Compound	Space group	Case	Theory	γ_surf [J/m2]
Zr6Ni7Sn6(100)	C222	-	r2SCAN meta-GGA	1.92
PbCd9Be10Te20	I-4	(122) surface	r2SCAN+rVV10	0.41
Ta36InSi17C18(110)	Cm	-	r2SCAN meta-GGA	1.87
ZrWMo(121)	Imma	-	r2SCAN meta-GGA	2.92
MnMoN2	Pbcm	(010) surface	r2SCAN meta-GGA	2.26
CaNb2Ir2(001)	I4/mmm	-	r2SCAN meta-GGA	1.49
MgCdIn2I6	P21/m	(103) surface	r2SCAN+rVV10	0.21
Ni3Pt2(101)	P-1	-	r2SCAN meta-GGA	1.84